Calculations on the gas-phase dissociation SiHClBrI → SiHClI + Br with B2GP-PLYP-D3(BJ)//ωB97X-D3(BJ) (remark: not checked against measurements) yield a BDE at 0 K of 3.81 eV.
With r2SCAN on r2SCAN+rVV10 geometries, we obtain for the reaction Si-N + H2O → Si-OH + H-N of one molecule with one Si-N bond in Si4O5N2 in the amorphous state (for one typical Si–N bond of length 1.73 Å, Si bound to 2 O and 2 N, departing N bound to 3 Si, Si–N–Si angles of 131° and 131° to this bond) (remark: the same calculation in r2SCAN+rVV10 missed its lab check on reaction energies; a learned potential made the glass; the attacked bond doesn't fully break) an overall reaction energy from the free gas molecule and guest-free glass to the product (negative if downhill) of 0.43 eV.